First-principles data

Crystal; Functional; Interface energy per unit area [J/m2]
Pt on diamond(110); r2SCAN meta-GGA; 3.79
TiCr2 on AlP(001); r2SCAN meta-GGA; 0.44
CdSe(10-10) contacted by Mg; r2SCAN meta-GGA; -1.39
Ca2In on diamond(001); r2SCAN meta-GGA; 3.35
Ni3Ge on β-Ga2O3(-201); r2SCAN meta-GGA; 1.71
ZrPt3 on GaAs(110); r2SCAN meta-GGA; 0.80
BP(001) contacted by Sc3Si5; r2SCAN meta-GGA; 0.87
GaAs(100) contacted by Pt3Si; r2SCAN meta-GGA; 0.41
InGaAs2(110) contacted by Lu3Si5; r2SCAN meta-GGA; -0.15
YNi on ZnSe(001); r2SCAN meta-GGA; -1.35
AlGaN2(0001) contacted by Hf5Ge3; r2SCAN meta-GGA; 0.78
BeTe(001) contacted by YNi3; r2SCAN meta-GGA; -0.03